Relaxed structures from a DFT study of H2 adsorbed on Si-terminated Mo3Si(110) precovered with 14.8 Si per nm²

They can include metastable forms and reference structures, such as a clean host or a free molecule. Learned potentials proposed many of the starting structures, and made any amorphous part.

A slab (H2Mo48Si44), relaxed in rev-vdW-DF2 with the first 32 atoms held:
94
Lattice="11.9807 0 0 -3.9936 11.2955 0 0 0 25" pbc="T T F"
Si 5.99 0 6
Si 9.984 1.412 6
Si 1.997 2.824 6
Si 5.99 4.236 6
Si -1.997 5.648 6
Si 1.997 7.06 6
Si 5.99 8.472 6
Si -1.997 9.884 6
Mo 0.499 0.706 6.865
Mo 3.494 0.706 6.865
Mo -0.499 3.53 6.865
Mo 8.486 3.53 6.865
Mo 4.493 6.354 6.865
Mo 7.488 6.354 6.865
Mo 0.499 9.178 6.865
Mo 3.494 9.178 6.865
Mo 7.987 0.706 7.729
Mo 5.99 2.118 7.729
Mo 3.994 3.53 7.729
Mo 1.997 4.942 7.729
Mo 0 6.354 7.729
Mo -1.997 7.766 7.729
Mo 7.987 9.178 7.729
Mo 5.99 10.589 7.729
Mo 1.498 2.118 8.594
Mo 10.483 2.118 8.594
Mo 6.489 4.942 8.594
Mo 9.485 4.942 8.594
Mo 2.496 7.766 8.594
Mo 5.491 7.766 8.594
Mo -1.498 10.589 8.594
Mo 1.498 10.589 8.594
Si -0.001 0.003 9.439
Si 3.997 1.393 9.432
Si -0.009 4.236 9.439
Si 4.003 5.648 9.438
Si -0.004 8.49 9.431
Si 3.994 9.881 9.439
Si 7.993 2.827 9.47
Si 7.981 7.057 9.47
Mo 9.43 0.663 10.3
Mo 6.525 0.767 10.33
Mo 5.479 3.481 10.305
Mo 2.516 3.579 10.327
Mo 1.477 6.305 10.327
Mo -1.486 6.402 10.306
Mo -2.531 9.116 10.33
Mo 6.543 9.221 10.299
Mo 1.993 0.729 11.096
Mo 0.007 2.119 11.135
Mo 3.988 7.764 11.134
Mo 2.001 9.153 11.097
Mo 9.966 3.519 11.18
Mo 7.988 4.941 11.177
Mo 6.009 6.364 11.181
Mo 0 10.589 11.257
Mo 4.353 2.039 12.09
Mo 0.377 4.792 12.11
Mo 3.617 5.093 12.11
Mo -0.359 7.847 12.09
Mo 4.39 10.456 12.131
Mo 7.59 10.721 12.129
Mo 7.535 2.181 12.331
Mo 8.439 7.701 12.329
Si 6.079 0.03 12.71
Si 9.982 1.28 12.665
Si 5.952 4.133 12.735
Si -1.957 5.752 12.737
Si 5.993 8.603 12.665
Si -2.087 9.852 12.71
Si 2.051 2.987 12.796
Si 1.944 6.898 12.795
Si 1.035 0.967 13.621
Si 2.953 8.92 13.625
Si 3.355 0.33 13.743
Si -1.043 3.303 13.702
Si 5.034 6.583 13.705
Si 8.611 3.923 13.834
Si 7.361 5.962 13.835
Si 0.631 9.559 13.753
Si 4.106 3.638 14.266
Si -0.101 6.253 14.266
Si 8.532 0.488 14.429
Si 5.528 1.657 14.4
Si -1.527 8.229 14.405
Si 7.447 9.394 14.428
Si 11.056 0.453 14.822
Si 0.934 4.124 14.762
Si 3.058 5.759 14.766
Si 4.92 9.425 14.819
Si 7.544 2.389 15.358
Si 8.434 7.494 15.355
H 2.309 1.826 16.968
H 2.675 1.227 17.241

A slab (H2Mo48Si44), relaxed in rev-vdW-DF2 with the first 32 atoms held:
94
Lattice="11.9807 0 0 -3.9936 11.2955 0 0 0 25" pbc="T T F"
Si 5.99 0 6
Si 9.984 1.412 6
Si 1.997 2.824 6
Si 5.99 4.236 6
Si -1.997 5.648 6
Si 1.997 7.06 6
Si 5.99 8.472 6
Si -1.997 9.884 6
Mo 0.499 0.706 6.865
Mo 3.494 0.706 6.865
Mo -0.499 3.53 6.865
Mo 8.486 3.53 6.865
Mo 4.493 6.354 6.865
Mo 7.488 6.354 6.865
Mo 0.499 9.178 6.865
Mo 3.494 9.178 6.865
Mo 7.987 0.706 7.729
Mo 5.99 2.118 7.729
Mo 3.994 3.53 7.729
Mo 1.997 4.942 7.729
Mo 0 6.354 7.729
Mo -1.997 7.766 7.729
Mo 7.987 9.178 7.729
Mo 5.99 10.589 7.729
Mo 1.498 2.118 8.594
Mo 10.483 2.118 8.594
Mo 6.489 4.942 8.594
Mo 9.485 4.942 8.594
Mo 2.496 7.766 8.594
Mo 5.491 7.766 8.594
Mo -1.498 10.589 8.594
Mo 1.498 10.589 8.594
Si -0.001 0.002 9.439
Si 3.997 1.393 9.431
Si -0.009 4.236 9.438
Si 4.003 5.648 9.438
Si -0.003 8.49 9.431
Si 3.994 9.881 9.439
Si 7.993 2.827 9.47
Si 7.981 7.057 9.47
Mo 9.431 0.662 10.3
Mo 6.525 0.767 10.33
Mo 5.479 3.482 10.305
Mo 2.517 3.579 10.327
Mo 1.477 6.305 10.326
Mo -1.486 6.402 10.305
Mo -2.531 9.117 10.33
Mo 6.544 9.221 10.3
Mo 1.993 0.73 11.097
Mo 0.006 2.119 11.133
Mo 3.988 7.764 11.134
Mo 2.001 9.154 11.098
Mo 9.966 3.519 11.18
Mo 7.987 4.942 11.179
Mo 6.009 6.365 11.18
Mo 0 10.59 11.258
Mo 4.353 2.036 12.089
Mo 0.376 4.79 12.11
Mo 3.617 5.092 12.11
Mo -0.36 7.847 12.09
Mo 4.39 10.457 12.13
Mo 7.59 10.722 12.13
Mo 7.535 2.182 12.33
Mo 8.439 7.702 12.329
Si 6.08 0.031 12.711
Si 9.982 1.281 12.665
Si 5.949 4.132 12.738
Si -1.957 5.752 12.737
Si 5.993 8.603 12.665
Si -2.085 9.854 12.71
Si 2.048 2.985 12.794
Si 1.943 6.898 12.793
Si 1.04 0.964 13.625
Si 2.956 8.918 13.624
Si -1.043 3.303 13.703
Si 5.034 6.582 13.701
Si 3.362 0.327 13.752
Si 8.611 3.924 13.835
Si 7.36 5.962 13.834
Si 0.635 9.555 13.751
Si 4.087 3.63 14.266
Si -0.102 6.25 14.267
Si 8.529 0.49 14.427
Si 5.524 1.662 14.402
Si -1.529 8.226 14.402
Si 7.444 9.394 14.429
Si 11.055 0.456 14.819
Si 0.934 4.12 14.766
Si 3.054 5.765 14.759
Si 4.92 9.429 14.821
Si 7.544 2.389 15.357
Si 8.433 7.494 15.355
H 5.561 5.294 17.139
H 6.233 5.357 17.473

A slab (H2Mo48Si44), relaxed in rev-vdW-DF2 with the first 32 atoms held:
94
Lattice="11.9807 0 0 -3.9936 11.2955 0 0 0 25" pbc="T T F"
Si 5.99 0 6
Si 9.984 1.412 6
Si 1.997 2.824 6
Si 5.99 4.236 6
Si -1.997 5.648 6
Si 1.997 7.06 6
Si 5.99 8.472 6
Si -1.997 9.884 6
Mo 0.499 0.706 6.865
Mo 3.494 0.706 6.865
Mo -0.499 3.53 6.865
Mo 8.486 3.53 6.865
Mo 4.493 6.354 6.865
Mo 7.488 6.354 6.865
Mo 0.499 9.178 6.865
Mo 3.494 9.178 6.865
Mo 7.987 0.706 7.729
Mo 5.99 2.118 7.729
Mo 3.994 3.53 7.729
Mo 1.997 4.942 7.729
Mo 0 6.354 7.729
Mo -1.997 7.766 7.729
Mo 7.987 9.178 7.729
Mo 5.99 10.589 7.729
Mo 1.498 2.118 8.594
Mo 10.483 2.118 8.594
Mo 6.489 4.942 8.594
Mo 9.485 4.942 8.594
Mo 2.496 7.766 8.594
Mo 5.491 7.766 8.594
Mo -1.498 10.589 8.594
Mo 1.498 10.589 8.594
Si -0.001 0.003 9.439
Si 3.997 1.393 9.432
Si -0.009 4.236 9.439
Si 4.003 5.648 9.438
Si -0.004 8.49 9.431
Si 3.994 9.881 9.439
Si 7.993 2.827 9.47
Si 7.981 7.057 9.47
Mo 9.43 0.663 10.3
Mo 6.525 0.767 10.33
Mo 5.479 3.481 10.305
Mo 2.516 3.579 10.327
Mo 1.477 6.305 10.327
Mo -1.486 6.402 10.306
Mo -2.532 9.116 10.33
Mo 6.543 9.221 10.299
Mo 1.993 0.729 11.096
Mo 0.007 2.119 11.135
Mo 3.988 7.765 11.133
Mo 2.001 9.153 11.097
Mo 9.966 3.519 11.18
Mo 7.988 4.942 11.177
Mo 6.009 6.365 11.181
Mo 0 10.589 11.257
Mo 4.353 2.039 12.091
Mo 0.377 4.792 12.11
Mo 3.617 5.094 12.11
Mo -0.359 7.848 12.09
Mo 4.39 10.457 12.131
Mo 7.589 10.721 12.129
Mo 7.535 2.181 12.331
Mo 8.439 7.701 12.329
Si 6.079 0.03 12.71
Si 9.982 1.28 12.665
Si 5.952 4.133 12.735
Si -1.957 5.752 12.737
Si 5.993 8.603 12.665
Si -2.087 9.852 12.71
Si 2.051 2.988 12.796
Si 1.945 6.899 12.795
Si 1.034 0.968 13.62
Si 2.952 8.921 13.625
Si 3.355 0.33 13.744
Si -1.043 3.303 13.701
Si 5.035 6.582 13.705
Si 8.611 3.923 13.833
Si 7.362 5.962 13.834
Si 0.63 9.56 13.753
Si 4.106 3.638 14.266
Si -0.101 6.254 14.266
Si 8.532 0.488 14.429
Si 5.528 1.657 14.4
Si -1.527 8.229 14.405
Si 7.446 9.394 14.428
Si 11.056 0.454 14.822
Si 0.934 4.124 14.762
Si 3.058 5.758 14.766
Si 4.919 9.425 14.819
Si 7.545 2.389 15.357
Si 8.433 7.494 15.355
H 2.267 1.786 16.949
H 2.712 1.269 17.267

A slab (H2Mo48Si44), relaxed in rev-vdW-DF2 with the first 32 atoms held:
94
Lattice="11.9807 0 0 -3.9936 11.2955 0 0 0 25" pbc="T T F"
Si 5.99 0 6
Si 9.984 1.412 6
Si 1.997 2.824 6
Si 5.99 4.236 6
Si -1.997 5.648 6
Si 1.997 7.06 6
Si 5.99 8.472 6
Si -1.997 9.884 6
Mo 0.499 0.706 6.865
Mo 3.494 0.706 6.865
Mo -0.499 3.53 6.865
Mo 8.486 3.53 6.865
Mo 4.493 6.354 6.865
Mo 7.488 6.354 6.865
Mo 0.499 9.178 6.865
Mo 3.494 9.178 6.865
Mo 7.987 0.706 7.729
Mo 5.99 2.118 7.729
Mo 3.994 3.53 7.729
Mo 1.997 4.942 7.729
Mo 0 6.354 7.729
Mo -1.997 7.766 7.729
Mo 7.987 9.178 7.729
Mo 5.99 10.589 7.729
Mo 1.498 2.118 8.594
Mo 10.483 2.118 8.594
Mo 6.489 4.942 8.594
Mo 9.485 4.942 8.594
Mo 2.496 7.766 8.594
Mo 5.491 7.766 8.594
Mo -1.498 10.589 8.594
Mo 1.498 10.589 8.594
Si -0.001 0.003 9.439
Si 3.997 1.393 9.432
Si -0.009 4.236 9.439
Si 4.003 5.648 9.438
Si -0.004 8.49 9.431
Si 3.994 9.881 9.439
Si 7.993 2.827 9.47
Si 7.981 7.057 9.47
Mo 9.43 0.663 10.3
Mo 6.525 0.767 10.33
Mo 5.479 3.481 10.305
Mo 2.516 3.579 10.327
Mo 1.477 6.305 10.327
Mo -1.486 6.402 10.306
Mo -2.531 9.116 10.33
Mo 6.543 9.221 10.299
Mo 1.993 0.729 11.096
Mo 0.007 2.119 11.135
Mo 3.988 7.765 11.134
Mo 2.001 9.153 11.097
Mo 9.966 3.519 11.18
Mo 7.988 4.941 11.177
Mo 6.009 6.365 11.181
Mo 0 10.589 11.257
Mo 4.353 2.039 12.091
Mo 0.376 4.792 12.11
Mo 3.617 5.093 12.11
Mo -0.359 7.847 12.09
Mo 4.39 10.456 12.131
Mo 7.589 10.721 12.129
Mo 7.535 2.181 12.331
Mo 8.439 7.701 12.329
Si 6.079 0.03 12.71
Si 9.982 1.28 12.665
Si 5.952 4.133 12.735
Si -1.957 5.752 12.737
Si 5.993 8.603 12.665
Si -2.087 9.852 12.71
Si 2.051 2.988 12.796
Si 1.944 6.898 12.795
Si 1.035 0.968 13.62
Si 2.952 8.92 13.625
Si 3.355 0.33 13.744
Si -1.043 3.303 13.702
Si 5.034 6.583 13.705
Si 8.611 3.923 13.834
Si 7.361 5.962 13.835
Si 0.631 9.559 13.753
Si 4.107 3.638 14.266
Si -0.101 6.253 14.266
Si 8.532 0.489 14.429
Si 5.528 1.656 14.4
Si -1.527 8.229 14.405
Si 7.446 9.395 14.428
Si 11.056 0.455 14.822
Si 0.934 4.124 14.762
Si 3.058 5.758 14.766
Si 4.919 9.426 14.819
Si 7.544 2.389 15.358
Si 8.433 7.495 15.355
H 2.276 1.782 16.963
H 2.687 1.227 17.263

A slab (H2Mo48Si44), relaxed in rev-vdW-DF2 with the first 32 atoms held:
94
Lattice="11.9807 0 0 -3.9936 11.2955 0 0 0 25" pbc="T T F"
Si 5.99 0 6
Si 9.984 1.412 6
Si 1.997 2.824 6
Si 5.99 4.236 6
Si -1.997 5.648 6
Si 1.997 7.06 6
Si 5.99 8.472 6
Si -1.997 9.884 6
Mo 0.499 0.706 6.865
Mo 3.494 0.706 6.865
Mo -0.499 3.53 6.865
Mo 8.486 3.53 6.865
Mo 4.493 6.354 6.865
Mo 7.488 6.354 6.865
Mo 0.499 9.178 6.865
Mo 3.494 9.178 6.865
Mo 7.987 0.706 7.729
Mo 5.99 2.118 7.729
Mo 3.994 3.53 7.729
Mo 1.997 4.942 7.729
Mo 0 6.354 7.729
Mo -1.997 7.766 7.729
Mo 7.987 9.178 7.729
Mo 5.99 10.589 7.729
Mo 1.498 2.118 8.594
Mo 10.483 2.118 8.594
Mo 6.489 4.942 8.594
Mo 9.485 4.942 8.594
Mo 2.496 7.766 8.594
Mo 5.491 7.766 8.594
Mo -1.498 10.589 8.594
Mo 1.498 10.589 8.594
Si -0.001 0.002 9.439
Si 3.997 1.394 9.431
Si -0.009 4.236 9.438
Si 4.003 5.648 9.439
Si -0.004 8.49 9.432
Si 3.995 9.881 9.439
Si 7.993 2.827 9.47
Si 7.981 7.057 9.47
Mo 9.431 0.662 10.299
Mo 6.525 0.767 10.33
Mo 5.479 3.482 10.306
Mo 2.516 3.579 10.327
Mo 1.477 6.305 10.327
Mo -1.485 6.402 10.305
Mo -2.531 9.117 10.33
Mo 6.544 9.221 10.3
Mo 1.992 0.73 11.097
Mo 0.006 2.119 11.134
Mo 3.987 7.764 11.135
Mo 2 9.155 11.096
Mo 9.965 3.519 11.18
Mo 7.987 4.942 11.177
Mo 6.008 6.365 11.18
Mo 0 10.59 11.257
Mo 4.353 2.036 12.09
Mo 0.376 4.79 12.11
Mo 3.617 5.092 12.11
Mo -0.359 7.845 12.091
Mo 4.391 10.458 12.129
Mo 7.591 10.723 12.131
Mo 7.535 2.183 12.329
Mo 8.439 7.702 12.331
Si 6.081 0.031 12.71
Si 9.981 1.281 12.665
Si 5.95 4.132 12.737
Si -1.959 5.751 12.735
Si 5.992 8.603 12.665
Si -2.085 9.854 12.71
Si 2.049 2.985 12.795
Si 1.943 6.896 12.796
Si 1.041 0.963 13.625
Si 2.959 8.916 13.62
Si -1.041 3.301 13.704
Si 5.036 6.581 13.702
Si 0.639 9.554 13.744
Si 3.363 0.324 13.753
Si 8.613 3.922 13.835
Si 7.363 5.96 13.834
Si 4.095 3.63 14.266
Si -0.113 6.246 14.266
Si 8.528 0.49 14.428
Si 5.521 1.654 14.405
Si -1.535 8.227 14.4
Si 7.442 9.395 14.43
Si 11.055 0.458 14.819
Si 0.935 4.125 14.766
Si 3.059 5.759 14.762
Si 4.918 9.431 14.822
Si 7.541 2.39 15.356
Si 8.43 7.494 15.358
H 1.735 8.077 16.968
H 1.309 8.627 17.257
